Q: What does r²SCAN+rVV10 give for a Cl atom (in ClH2Si; bonded to Si; accepting an H bond from O) of the adsorbed product of the step O-H* + SiH2Cl2 → O-SiH2Cl* + HCl on germanium (100) surface (2×1) whose dimers each carry one hydrogen atom and one OH group, with all the groups on the same side of the row (surface concentration Γ = 0.78 nm⁻²) (remark: the product may have lower forms)?
A: The d_Cl-Si is 2.09 Å, the H-bond distance as acceptor, measured to the H on the donor O is 2.44 Å and the vertical position with respect to the top non-H surface atom prior to adsorption is 0.5 Å.

Q: What does r²SCAN+rVV10 give for the removal of one surface atom as Al(g) on Al(100) slab, initially bare, with N surface coverage of 18.9 atoms per square nanometre (surface unit cell of 1.27 nm²) (remark: not checked against measurements; a rebuilt layer, which a real surface needn't reach; an upper bound)?
A: The ΔE$_{rem}$ (minimum over sites found, any ligands supplied by the surface) is 4.03 eV.

Task: estimate the ωB97M-V//ωB97X-D3(BJ) result for the homogeneous gas-phase protolytic reaction between Hf(NH$_2$)Cl$_3$ and NH$_3$ producing Hf(NH$_2$)$_2$Cl$_2$ and HCl (remark: this method missed its lab check on activation energies; the saddle lies below the separated products).
Answer: enthalpy of the singlet transition state relative to the separated reactants at 298 K 72.5 kJ/mol

Task: estimate the ωB97M-V//ωB97X-D3(BJ) result for the gas-phase silylation SiH(N(CH3)2)3 + Si2H6 → CH3N(CH3)SiH(SiH3)N(CH3)CH3 + SiH3N(CH3)2 (remark: not checked against measurements).
Answer: enthalpy of the singlet transition state relative to the separated reactants at 298 K 159.8 kJ/mol

Task: estimate the RPBE//rev-vdW-DF2 result for Ni(CH2CHCH2)Cp adsorbed on Ni-terminated δ-Ni2Si(100) (axes b < a < c) precovered with 2.9 N(CH3)2 per nm² (1.05 nm² cell) (remark: the same calculation in rev-vdW-DF2 missed its lab check on clean surfaces; it binds differently on the clean surface).
Answer: weakening of adsorption relative to the clean surface (positive if weaker) 2.78 eV

Q: What does HSE06 on r²SCAN+rVV10 geometries give for wurtzite-phase Al$_{0.67}$Sc$_{0.33}$N in which phosphorus occupies 2.08% of the anion positions (zero pressure, single Al$_{32}$Sc$_{16}$PN$_{47}$ SQS realization, uniform (no nucleation or domain walls) switching through the layered hexagonal structure) (remark: not checked against measurements)?
A: The ferroelectric switching barrier is 115.8 meV per formula unit.

Task: estimate the LC-ωPBE-D3(BJ)/SMD//B3LYP-D4 result for the Sn-O bond-breaking reaction in aqueous etching of Sn silicate by the F⁻ ion (cluster model SnF$_3$-OSi(OH)$_3$) (explicit solvation by 3 further H2O, 1 mol dm⁻³ etchant, mechanism in which the metal first coordinates the new ligand) (remark: this method missed its lab check; rough, as its top isn't a saddle; the metal has fewer neighbors than in many solids, so may react far more easily than its film; the metal may hold too few waters; ωB97M-V's barriers on metals are below measured ones; forms with a further bridge, which can be much lower, were left out).
Answer: Gibbs energy of activation at 25 °C taken as the largest increase from the reactants or any preceding minimum 70.3 kJ/mol and lg(k/s⁻¹) per bond from Eyring theory at 25 °C and c(etchant) = 1 mol/L 0.5

Task: estimate the DFT-PBEsol result for an ordered alloy with Au substituting for 1 of 16 Mo atoms in Mo (Im$\bar{3}$m, cubic) (charge-neutral Mo$_{15}$Au cell with Pm-3m symmetry, uniaxial tensile loading along [100], all other stress components relaxed to zero).
Answer: true tensile stress at 11.2% strain 20.3 GPa, true tensile stress at 12.5% strain 19.9 GPa and true tensile stress at 15% strain 18.5 GPa